Computed values

Pb<sub>3</sub>SeTe<sub>2</sub> (P-3m1)
functional: PBEsol
CBM effective mass: 0.12 m_e